Simulation summary

We ran r2SCAN meta-GGA on a silicon monovacancy near the interface of Al2O3 with the (001) face of silicon (3.0 Å into the Si from interface 2, the lower (001) face of Si against Al2O3, at a site bonded to 4 Si) (remark: one site in one model; shallow levels aren't counted; includes a wider rearrangement of the stack; a broken-symmetry spin state) and found that its most stable defect charge state with the Fermi energy at the top of the silicon valence band is 0.00 e and its defect charge state with the Fermi level at the Si conduction band edge is -2 e.

We ran HISS on V_O near the interfaces of a Hf0.5Zr0.5O2/SiO2 bilayer on Si(001) (interface 2 (first one between SiO2 and Hf0.5Zr0.5O2), 0.1 Å into a-Hf0.5Zr0.5O2) (remark: one site in one model; shallow levels aren't counted; the defect moves or rebonds away from this site; includes a wider rearrangement of the stack; a lower state of another sort isn't counted; a lower structure may be missing) and found that its most stable defect charge state with the Fermi energy at the top of the silicon valence band is 2 e and its defect charge state with the Fermi level at the Si conduction band edge is 0.00 e.

When an O vacancy near the interface of HfO2/SiO2 on Si(001) (model 2) (0.1 Å into the a-SiO2 layer from interface 3, its second interface with HfO2, bonded to 1 Hf and 1 Si) is calculated with HISS (remark: one site in one model; shallow levels aren't counted; a nearby site is lower; a lower state of another sort isn't counted; includes a wider rearrangement of the stack), the most stable defect charge state with the Fermi energy at the top of the silicon valence band is 2 e and the defect charge state with the Fermi level at the Si conduction band edge is 0.00 e.

When a Si vacancy with added 3 H near the interface of HfO2 on Si(001) (3.1 Å deep in Si, interface 1, top HfO2/Si(001) interface) is calculated with HSE06 hybrid DFT (remark: one site in one model; shallow levels aren't counted), the most stable defect charge state with the Fermi energy at the top of the silicon valence band is 1 e and the defect charge state with the Fermi level at the Si conduction band edge is -1 e.

When a Si vacancy near the interface of Si3N4 on Si(001) (5.4 Å into the Si from interface 1, at a site bonded to 4 Si) is calculated with r2SCAN meta-GGA (remark: one site in one model; shallow levels aren't counted), the most stable defect charge state with the Fermi energy at the top of the silicon valence band is 0.00 e and the defect charge state with the Fermi level at the Si conduction band edge is -1 e.

We ran TASK on a silicon monovacancy near the interface of SiO2 with the (111) face of silicon (depth 1.5 Å in Si (interface 2), site coordinated by 4 Si) (remark: one site in one model; shallow levels aren't counted; includes a wider rearrangement of the stack; the carrier is trapped on other atoms nearby) and found that its most stable defect charge state with the Fermi energy at the top of the silicon valence band is 0.00 e and its defect charge state with the Fermi level at the Si conduction band edge is -1 e.

We ran TASK on a Si vacancy with added 3 H near the interface of Si2N2O on Si(001) (3.5 Å into the Si from interface 1) (remark: one site in one model; shallow levels aren't counted; includes a wider rearrangement of the stack; a broken-symmetry spin state) and found that its most stable defect charge state with the Fermi energy at the top of the silicon valence band is 1 e and its defect charge state with the Fermi level at the Si conduction band edge is 0.00 e.

When a silicon monovacancy near the interface of Si4O5N2 with the (001) face of silicon (depth 7.7 Å in Si (interface 1), site coordinated by 4 Si) is calculated with HISS (remark: one site in one model; shallow levels aren't counted; a nearby site is lower; a lower state of another sort isn't counted; a broken-symmetry spin state), the most stable defect charge state with the Fermi energy at the top of the silicon valence band is 1 e and the defect charge state with the Fermi level at the Si conduction band edge is -2 e.